Simulation summary

## clean TiO2 anatase (101), ordered monolayer of the thiol C8H18S (R-SH → RS* + H*, R = octyl, H* on a surface anion)
optB88-vdW on rev-vdW-DF2 geometries results
remark: this kind of calculation missed its lab check; at one density or more, protons moved, so the layer isn't quite the equation's product
most favourable monolayer density in terms of energy per molecule (of 2.58, 3.45 and 5.17): 2.58 molecules/nm²